Crystal & System & Method & Remark & ⁶⁷Zn NMR quadrupolar coupling parameter C_Q [MHz] \\
\hline
amorphous InGaZnO4 (cooled at 3 K/ps) & Zn atom (bonded to 5 O; 2.36 Å from the defect) at an O vacancy holding one H (charge +1; as H on metal; the missing O was bonded to 1 In, 1 Ga and 1 Zn; nearest metals In at 1.7 Å, Ga at 2.1 Å, Zn at 2.2 Å, Zn at 2.8 Å and Ga at 3.0 Å) & HSE06 on r2SCAN geometries & such values missed their lab check; a learned potential made the glass & -15.7 \\